Calculations on the (010) GeSb2SnTe5 surface [Cm] (12.4-Å-thick slab) with r²SCAN (remark: doubtful: it includes the strain energy of another functional's geometry) yield a specific surface energy of 0.15 J/m^2. Calculations on the (001) B20 ruthenium monosilicide surface (7.1-Å-thick slab) with PET-OMat-S (machine-learned potential) yield a specific surface energy of 2.10 J/m^2. Calculations on HfN6Ti2Zr3 [Amm2] with PW91 yield an electronic density of states near the Fermi level (within about 0.4 eV) of 0.369 states/eV per atom. With LDA, we obtain for a sheet of Nb4TeS3Se4 (remark: doubtful: the cell and its end members may not have kept one structure) a mixing energy relative to isostructural NbSSe and NbTeSe sheets of -8.152 meV per atom. With PBE+D3(BJ), we obtain for a nanosheet of ordered BiBr0.5I0.5Cl2 (remark: doubtful) an EA of 4.19 eV. Calculations on a neutral As-site vacancy in AsBr3Sr3 [Pm-3m] (simulation box of 28 atoms) with r²SCAN yield a calculated largest Eg near the Fermi energy of 0.985 eV and a calculated HOMO-LUMO gap of 0.000 eV. With SCAN, we obtain for Sb substituting for Ge in Ge [Ia-3] (12.5% Sb) an electronic density of states near the Fermi level (within about 0.4 eV) of 0.343 states/eV per atom. With PET-OMat-S (machine-learned potential), we obtain for the (11-20) niobium monosulfide surface [P-6m2] (8.2-Å-thick slab) a specific surface energy of 1.06 J/m^2. Calculations on Cd2HgS2Te [P3m1] with r²SCAN yield a unit cell dimension a of 4.329 Å, a lattice constant c of 10.63 Å, a theoretical density of 5.940 g/cc, an average nearest-neighbor distance of 2.601 Å and a shortest interatomic distance of 2.532 Å. With PBE, we obtain for the (001) surface of Sc2AlN3 [Immm] (4.6 Å film) a workfunction of 3.24 eV. Calculations on ordered In0.6Al0.4As0.8Sb0.1P0.1 [P1] with PBEsol yield a theoretical density of 4.900 g/cc, an average nearest-neighbor distance of 2.521 Å, a unit cell dimension a of 7.275 Å, a b-axis length of 8.417 Å, a lattice constant c of 9.392 Å and an average distance from Sb to its 4 nearest neighbors of 2.680 Å. With PBE+D3, we obtain for Sr2CuO2I2 [I4/mmm] (remark: doubtful) an electronic density of states near the Fermi level (within about 0.2 eV) of 0.149 states/eV per atom. Calculations on a nanosheet of ordered Zr0.5Ti0.5AsBr [P2/m] (1-layer slab) with optB86b-vdW (remark: doubtful: the k-mesh, or the interpolation on it, may be too coarse) yield an electronic density of states near the Fermi level (within about 0.2 eV) of 0.325 states/eV per atom. With r2SCAN+D3(BJ)-ATM, we obtain for HfPtS2Se2 [Imm2] a calculated largest Eg near the Fermi energy of 0.576 eV and a calculated HOMO-LUMO gap of 0.576 eV. With PBEsol, we obtain for the (0001) Al3Lu surface [P6_3/mmc] (4.6-Å-thick slab) a workfunction of 3.61 eV. Calculations on substitutional Sb on the Ge site in a sheet of Al2GeI2 (site fraction 1/7) with rVV10 yield an electronic density of states near the Fermi level (within about 0.4 eV) of 0.242 states/eV per atom. Calculations on a nanosheet of MoSSe [Imm2] (1-layer slab) with PBE+D3(BJ) yield an average nearest-neighbor distance of 2.442 Å, a thickness between the outermost atoms of 3.390 Å, a unit cell dimension a of 3.217 Å and a b-axis length of 5.565 Å. With RPBE, we obtain for a (111) surface slab of Cu2Ni (ca. 13 Å thick, outermost copper exchanged for tantalum) a magnetic moment of 0.16 μ_B/atom. With LDA (VWN), we obtain for Mg5Pb [R32] (remark: doubtful) an electronic density of states near the Fermi level (within about 0.4 eV) of 0.477 states/eV per atom. Calculations on the (100) rutile vanadium dioxide surface (4.5-Å-thick slab) with PBE yield a workfunction of 5.38 eV. In the lab, VO2 (P21/c) shows a work function of 4.81 eV. Calculations on Pb substituting for Na in NaLiTaNbO6 [R3] (1 in 4) with SevenNet-0+D3(BJ) (machine-learned potential) yield an energy of substitution of 2.48 eV. Calculations on substitutional Au on the Hg site in HgPbS2 [R3m] (site fraction 1/7) with rev-vdW-DF2 yield a unit cell dimension a of 4.064 Å, a lattice constant c of 22.55 Å, a mean distance between the dopant and its 4 nearest neighbours of 2.509 Å and a change in average atomic volume of -1.159 %. Calculations on the (110) surface of zinc-blende HgSe [F-43m] (15.5 Å film) with PBEsol (remark: doubtful: it includes the strain energy of another functional's geometry) yield a specific surface energy of 0.21 J/m^2. With LDA, we obtain for the (11-20) AlGaO3 surface [R3c] (7.3-Å-thick slab) an EA of 4.98 eV.